Pt3Bi2S2 (#199), r²SCAN geometry by HSE06 + Boltzmann transport with a constant relaxation time (remark: the same calculation in r2SCAN missed its lab check on Hall coefficients for a constant mean free path) -> ordinary R_H (295 K, B → 0) 11.6 ×10⁻¹⁰ m³/C
CaNiGa2 (#63), r2SCAN cell and atomic positions, with b > c > a by r²SCAN + Boltzmann transport with a constant mean free path (remark: this method missed its lab check; the bands' parts of the mean Hall coefficient nearly cancel, so unequal scattering could change even its sign) -> ordinary low-field Hall coefficient R_H for B ∥ a at 295 K (negative for electrons) -0.315 ×10⁻¹⁰ m³/C, ordinary low-field Hall coefficient R_H for B ∥ b at 295 K (negative for electrons) 2.78 ×10⁻¹⁰ m³/C, ordinary weak-field Hall coefficient at 295 K with the field along the c axis (negative for electron-like carriers) -1.02 ×10⁻¹⁰ m³/C, directional mean of the ordinary Hall coefficient for ω_cτ ≪ 1 at 295 K (R_H < 0 for electrons) 0.482 ×10⁻¹⁰ m³/C
LaPd (Cmcm), r2SCAN structure, axes a < c < b by PBEsol + Boltzmann transport with a constant relaxation time (remark: the same calculation in r2SCAN missed its lab check on Hall coefficients for a constant mean free path) -> ordinary low-field Hall coefficient R_H for B ∥ a at 295 K (negative for electrons) -1.26 ×10⁻¹⁰ m³/C, ordinary low-field Hall coefficient R_H for B ∥ b at 295 K (negative for electrons) 0.709 ×10⁻¹⁰ m³/C, ordinary weak-field Hall coefficient at 295 K with the field along the c axis (negative for electron-like carriers) -0.405 ×10⁻¹⁰ m³/C, directional mean of the ordinary Hall coefficient for ω_cτ ≪ 1 at 295 K (R_H < 0 for electrons) -0.318 ×10⁻¹⁰ m³/C
La3PbC (#221), r²SCAN geometry by PBEsol + Boltzmann transport with a constant relaxation time (remark: the same calculation in r2SCAN missed its lab check on Hall coefficients for a constant mean free path) -> ordinary R_H (295 K, B → 0) -6.42 ×10⁻¹⁰ m³/C
B2 RhGa (Pm-3m), r2SCAN structure by r²SCAN + spin-orbit coupling + Boltzmann transport with a constant relaxation time (remark: the same calculation in r2SCAN missed its lab check on Hall coefficients for a constant mean free path; the mean Hall coefficient's sign depends on the scattering that is assumed) -> ordinary R_H (295 K, B → 0) 0.658 ×10⁻¹⁰ m³/C
D022-TiGa3 (#139), r²SCAN geometry by HSE06 + Boltzmann transport with a constant relaxation time (remark: the same calculation in r2SCAN missed its lab check on Hall coefficients for a constant mean free path; a component's sign depends on the scattering that is assumed) -> ordinary low-field Hall coefficient R_H for B ∥ a at 295 K (negative for electrons) -0.550 ×10⁻¹⁰ m³/C, ordinary weak-field Hall coefficient at 295 K with the field along the c axis (negative for electron-like carriers) 1.08 ×10⁻¹⁰ m³/C, directional mean of the ordinary Hall coefficient for ω_cτ ≪ 1 at 295 K (R_H < 0 for electrons) -0.007 ×10⁻¹⁰ m³/C
Ni2SnP (#62), r2SCAN-optimized geometry with lattice parameters b < c < a by HSE06 + Boltzmann transport with a constant mean free path (remark: the same calculation in r2SCAN missed its lab check; so anisotropic that a polycrystal's value can lie far from the mean) -> ordinary low-field Hall coefficient R_H for B ∥ a at 295 K (negative for electrons) 3.76 ×10⁻¹⁰ m³/C, ordinary low-field Hall coefficient R_H for B ∥ b at 295 K (negative for electrons) -1.44 ×10⁻¹⁰ m³/C, ordinary weak-field Hall coefficient at 295 K with the field along the c axis (negative for electron-like carriers) 1.15 ×10⁻¹⁰ m³/C, directional mean of the ordinary Hall coefficient for ω_cτ ≪ 1 at 295 K (R_H < 0 for electrons) 1.16 ×10⁻¹⁰ m³/C
BaBi3 (Pm-3m), r2SCAN structure by PBEsol + Boltzmann transport with a constant mean free path (remark: the same calculation in r2SCAN missed its lab check; without dispersion, so weakly bound layers or chains may lie too far apart; the lattice has imaginary phonons at 295 K in one or more functionals) -> ordinary R_H (295 K, B → 0) 1.53 ×10⁻¹⁰ m³/C
YNi2P2 (#139), r²SCAN geometry by LAK + Boltzmann transport with a constant relaxation time (remark: the same calculation in r2SCAN missed its lab check on Hall coefficients for a constant mean free path) -> ordinary low-field Hall coefficient R_H for B ∥ a at 295 K (negative for electrons) 1.16 ×10⁻¹⁰ m³/C, ordinary weak-field Hall coefficient at 295 K with the field along the c axis (negative for electron-like carriers) 1.72 ×10⁻¹⁰ m³/C, directional mean of the ordinary Hall coefficient for ω_cτ ≪ 1 at 295 K (R_H < 0 for electrons) 1.34 ×10⁻¹⁰ m³/C
La2InGe2 (#127), r²SCAN geometry by PBEsol + Boltzmann transport with a constant mean free path (remark: the same calculation in r2SCAN missed its lab check; the mean Hall coefficient's sign depends on the scattering that is assumed; so anisotropic that a polycrystal's value can lie far from the mean) -> ordinary low-field Hall coefficient R_H for B ∥ a at 295 K (negative for electrons) -0.271 ×10⁻¹⁰ m³/C, ordinary weak-field Hall coefficient at 295 K with the field along the c axis (negative for electron-like carriers) 4.70 ×10⁻¹⁰ m³/C, directional mean of the ordinary Hall coefficient for ω_cτ ≪ 1 at 295 K (R_H < 0 for electrons) 1.39 ×10⁻¹⁰ m³/C
ScRh6P4 (P-6), r2SCAN structure by LAK + Boltzmann transport with a constant relaxation time (remark: the same calculation in r2SCAN missed its lab check on Hall coefficients for a constant mean free path; so anisotropic that a polycrystal's value can lie far from the mean) -> ordinary low-field Hall coefficient R_H for B ∥ a at 295 K (negative for electrons) -8.77 ×10⁻¹⁰ m³/C, ordinary weak-field Hall coefficient at 295 K with the field along the c axis (negative for electron-like carriers) -0.716 ×10⁻¹⁰ m³/C, directional mean of the ordinary Hall coefficient for ω_cτ ≪ 1 at 295 K (R_H < 0 for electrons) -6.08 ×10⁻¹⁰ m³/C
AuBe (#198), r²SCAN geometry by LAK + Boltzmann transport with a constant relaxation time (remark: the same calculation in r2SCAN missed its lab check on Hall coefficients for a constant mean free path; the mean Hall coefficient's sign depends on the scattering that is assumed) -> ordinary R_H (295 K, B → 0) -0.208 ×10⁻¹⁰ m³/C
mitrofanovite Pt3Te4, r²SCAN geometry by PBEsol + Boltzmann transport with a constant relaxation time (remark: the same calculation in r2SCAN missed its lab check on Hall coefficients for a constant mean free path; without dispersion, so weakly bound layers or chains may lie too far apart; so anisotropic that a polycrystal's value can lie far from the mean) -> ordinary low-field Hall coefficient R_H for B ∥ a at 295 K (negative for electrons) 3.08 ×10⁻¹⁰ m³/C, ordinary weak-field Hall coefficient at 295 K with the field along the c axis (negative for electron-like carriers) 4.96 ×10⁻¹⁰ m³/C, directional mean of the ordinary Hall coefficient for ω_cτ ≪ 1 at 295 K (R_H < 0 for electrons) 3.71 ×10⁻¹⁰ m³/C
CuPtAsS2 (#36), r2SCAN cell and atomic positions, with b > c > a by PBEsol + Boltzmann transport with a constant relaxation time (remark: the same calculation in r2SCAN missed its lab check on Hall coefficients for a constant mean free path; its Fermi surface is small, so slight doping could change this greatly; it has a gap, or nearly one, in some functional, so may be no metal) -> ordinary low-field Hall coefficient R_H for B ∥ a at 295 K (negative for electrons) -184 ×10⁻¹⁰ m³/C, ordinary low-field Hall coefficient R_H for B ∥ b at 295 K (negative for electrons) -76.1 ×10⁻¹⁰ m³/C, ordinary weak-field Hall coefficient at 295 K with the field along the c axis (negative for electron-like carriers) -47.2 ×10⁻¹⁰ m³/C, directional mean of the ordinary Hall coefficient for ω_cτ ≪ 1 at 295 K (R_H < 0 for electrons) -102 ×10⁻¹⁰ m³/C
Hf2Zn (I4/mmm), r2SCAN structure by LAK + Boltzmann transport with a constant mean free path (remark: the same calculation in r2SCAN missed its lab check) -> ordinary low-field Hall coefficient R_H for B ∥ a at 295 K (negative for electrons) -2.34 ×10⁻¹⁰ m³/C, ordinary weak-field Hall coefficient at 295 K with the field along the c axis (negative for electron-like carriers) -1.60 ×10⁻¹⁰ m³/C, directional mean of the ordinary Hall coefficient for ω_cτ ≪ 1 at 295 K (R_H < 0 for electrons) -2.10 ×10⁻¹⁰ m³/C
Pd3Pb2As (#36), structure relaxed with r2SCAN, axes chosen so that a > b > c by LAK + Boltzmann transport with a constant mean free path (remark: the same calculation in r2SCAN missed its lab check) -> ordinary low-field Hall coefficient R_H for B ∥ a at 295 K (negative for electrons) -4.62 ×10⁻¹⁰ m³/C, ordinary low-field Hall coefficient R_H for B ∥ b at 295 K (negative for electrons) -3.31 ×10⁻¹⁰ m³/C, ordinary weak-field Hall coefficient at 295 K with the field along the c axis (negative for electron-like carriers) -0.848 ×10⁻¹⁰ m³/C, directional mean of the ordinary Hall coefficient for ω_cτ ≪ 1 at 295 K (R_H < 0 for electrons) -2.93 ×10⁻¹⁰ m³/C